Calculated properties

* Rb2NaZnF6 in I4/mmm, on the lattice of K2NaZnF6: r²SCAN lowest optical phonon frequency at Γ (imaginary shown as negative) 103.1 cm^-1
* Ba2Sc2O5 in P4/mmm, at 3 GPa: GGA-PBEsol lowest optical phonon frequency at Γ (imaginary shown as negative) 81.59 cm^-1
* CuCN in P6mm, on the lattice of AuCN: r2SCAN+D3(BJ) lowest optical phonon frequency at Γ (imaginary shown as negative) 229.8 cm^-1
* 3R-LaCuO2: GGA-PBEsol lowest optical phonon frequency at Γ (imaginary shown as negative) 114.2 cm^-1
* tetragonal Rb2SO2F4 in I4/mmm: r²SCAN lowest optical phonon frequency at Γ (imaginary shown as negative) 85.74 cm^-1, relative permittivity ε_r (electronic contribution, averaged over directions) 2.102, n_∞ (orientational average) 1.450, linear birefringence (e-ray index minus o-ray index) 0.001
* orthorhombic MgSc2O4 in Imma: PET-OMAD-S (machine-learned potential) lowest optical phonon frequency at Γ (imaginary shown as negative) 165.0 cm^-1, directionally averaged lattice thermal conductivity κ_L at 300 K 15.72 W m⁻¹ K⁻¹, isotopically pure lattice thermal conductivity κ_pure at 300 K, averaged over x, y and z 15.81 W m⁻¹ K⁻¹
* trigonal VPtS3Te in P3m1: r2SCAN+rVV10 lowest optical phonon frequency at Γ (imaginary shown as negative) 24.61 cm^-1
* rhombohedral CdIn2SiO6 in R3: MACE-MPA-0 (machine-learned potential) lowest optical phonon frequency at Γ (imaginary shown as negative) 95.49 cm^-1
* monoclinic SnPtS2Se2 in C2/m, +0.8% [001] uniaxial strain: rVV10 lowest optical phonon frequency at Γ (imaginary shown as negative) 78.38 cm^-1
* tetragonal SrAl2S4 (strontium thioaluminate) in I422, constrained to the BaAl2S4 lattice: PBEsol+SOC lowest optical phonon frequency at Γ (imaginary shown as negative) 54.52 cm^-1
* cubic AgBa2ReO6 in Fm-3m: MACE-MPA-0+D3(BJ) (machine-learned potential) lowest optical phonon frequency at Γ (imaginary shown as negative) -140.6 cm^-1
* Ga7NAs6 in R3m: PET-OMat-S (machine-learned potential) lowest optical phonon frequency at Γ (imaginary shown as negative) 31.59 cm^-1
* tetragonal Sc2Hf2BiSb in I4mm: HSE lowest optical phonon frequency at Γ (imaginary shown as negative) 75.30 cm^-1
* Z phase (NbCrN), -2% [001] uniaxial strain: GGA-PBEsol lowest optical phonon frequency at Γ (imaginary shown as negative) 138.3 cm^-1
* Nb2NiAl3 in P63/mmc: PET-OMat-S (machine-learned potential) lowest optical phonon frequency at Γ (imaginary shown as negative) 130.6 cm^-1
* rhombohedral Cd3Zn4S7 in R3m: GGA-PBEsol lowest optical phonon frequency at Γ (imaginary shown as negative) 26.43 cm^-1